DFT-r2SCAN gives NiRh3 in Cmcm a largest atom-resolved magnetic moment of 1.06 μB, a spontaneous magnetization of 0.69 T, an abs((N_↑ − N_↓)/(N_↑ + N_↓)) at EF of 21 % and an energy by which FM order is favored over the best competing order of 13 meV per magnetic atom.

r2SCAN+rVV10 gives silicon ditelluride in P2_1/c a sliding energy barrier of 4.89 meV Å⁻² and a sliding barrier ΔE_slide (larger value if there are two inequivalent gaps) of 4.89 meV Å⁻².

DFT-r2SCAN predicts that the (11-2) surface of Ac3AlO6 in P21/c has a surface energy of 0.77 J m⁻².

DFT-r2SCAN predicts that Hf10CuC8S4 in P2/m has a net spin moment of 0.00 μB per atom.

r2SCAN+U predicts that BaCu3Ni4(P2O7)4 in P2 has a net spin moment of 0.02 μB per atom.

DFT-r2SCAN predicts that Ga2Ti4N3 in R-3m has a net spin moment of 0.00 μB per atom.

r2SCAN+rVV10 predicts that CaMg2Te3 in P6_3/mmc has a formation energy of -1.29 eV per atom.

DFT-r2SCAN predicts that Ti2Os3Si in I4/mmm has a G-modulus of 155 GPa and a modulus of elasticity of 394 GPa.

r2SCAN+rVV10 gives Ga2SeS in P6_3mc a net spin moment of 0.00 μB per atom.

DFT-r2SCAN gives Nb2Mo2O11 in P-1 a V/N of 14.1 Å³/atom.

r2SCAN+rVV10 predicts that Be4TeSe3 in P3m1 has a crystal density of 4.52 g cm⁻³, a signed distance to the hull of all other phases (positive above) of 44 meV/atom and a cohesive energy of 4.05 eV per atom.

DFT-HSE06 gives sodium digermanate in P2_1/c a calculated smallest valence-to-conduction band separation at the same k-point of 4.93 eV and a calculated band gap with SOC of 4.93 eV.

DFT-HSE06 gives LiNbO2 in P63/mmc a formation energy of -2.49 eV per atom.

vdW-DF3-opt2 predicts that Tl3GeS3 in C2/m has a formation energy of -0.34 eV per atom.

DFT-r2SCAN gives CaFe2O4-type strontium indium oxide a crystal density of 6.81 g cm⁻³, a signed distance to the hull of all other phases (positive above) of -65 meV/atom and a cohesive energy of 4.81 eV per atom.

r2SCAN+U gives TlPbY15Ni15O56 in C2/m a formation energy of -2.12 eV per atom.